We ran PBEsol on HSE06 geometries on the Cuᵢ-Ca_Hf complex in m-HfO₂ (charge 0, spin 1/2, about C1 symmetry) and found that its net spin on all the Ca atoms is 0.00 electrons, its net spin on all the Cu atoms is 0.52 electrons, its net spin on all the Hf atoms is 0.01 electrons and its net spin on all the O atoms is 0.47 electrons. When Ca on Ga's site next to interstitial Li in β-Ga2O3 [C2/m] (charge +1, spin 1/2, on the Ga site with 6 O at a mean 2.00 Å, about C1 symmetry) is calculated with HSE06, the net spin on all the Ca atoms is 0.00 electrons, the net spin on all the Ga atoms is -0.01 electrons, the net spin on all the Li atoms is 0.00 electrons and the net spin on all the O atoms is 1.02 electrons.